{"compound": "PbAl4O7", "space_group": "Pmn21", "method": "DFT-HSE06", "HSE06 BTE mean free path Λ_50 at 50% thermal conductivity accumulation at 300 K [nm]": 26.9, "isotopically pure mean κ_L at 300 K (HSE06, BTE) [W/m-K]": 4.36, "four-phonon scattering fraction for heat-carrying phonons at 300 K (BTE, HSE06) [%]": 12.9}
{"compound": "double perovskite Ca2InOsO6", "method": "DFT-HSE06", "HSE06 BTE mean free path Λ_50 at 50% thermal conductivity accumulation at 300 K [nm]": 33.5, "four-phonon scattering fraction for heat-carrying phonons at 300 K (BTE, HSE06) [%]": 9.0}
{"compound": "Gd3GaO", "space_group": "Pm-3m", "method": "DFT-HSE06", "HSE06 BTE mean free path Λ_50 at 50% thermal conductivity accumulation at 300 K [nm]": 16.8, "four-phonon scattering fraction for heat-carrying phonons at 300 K (BTE, HSE06) [%]": 11.8}
{"compound": "Mn2TiO6", "space_group": "P-31m", "method": "DFT-HSE06", "HSE06 BTE mean free path Λ_50 at 50% thermal conductivity accumulation at 300 K [nm]": 20.3, "four-phonon scattering fraction for heat-carrying phonons at 300 K (BTE, HSE06) [%]": 8.0}
{"compound": "MgNi2F6", "space_group": "P-31m", "method": "DFT-HSE06", "HSE06 BTE mean free path Λ_50 at 50% thermal conductivity accumulation at 300 K [nm]": 18.3, "four-phonon scattering fraction for heat-carrying phonons at 300 K (BTE, HSE06) [%]": 6.1}
{"compound": "Er4Si3", "space_group": "I-43d", "method": "DFT-HSE06", "HSE06 BTE mean free path Λ_50 at 50% thermal conductivity accumulation at 300 K [nm]": 62.7, "four-phonon scattering fraction for heat-carrying phonons at 300 K (BTE, HSE06) [%]": 7.6}
{"compound": "Ba2Cu2CoO2S2", "space_group": "I4/mmm", "method": "DFT-HSE06", "HSE06 BTE mean free path Λ_50 at 50% thermal conductivity accumulation at 300 K [nm]": 7.9, "four-phonon scattering fraction for heat-carrying phonons at 300 K (BTE, HSE06) [%]": 15.2}
{"compound": "LiNi3O4", "space_group": "C2/m", "method": "DFT-HSE06", "HSE06 BTE mean free path Λ_50 at 50% thermal conductivity accumulation at 300 K [nm]": 51.6, "four-phonon scattering fraction for heat-carrying phonons at 300 K (BTE, HSE06) [%]": 10.2}